Computed values

Crystal; Symmetry; Theory; Magnetic moment per atom [μB per atom]
Hg1 Mg1 O2; P63/mmc, no. 194; r2SCAN+rVV10; 0.0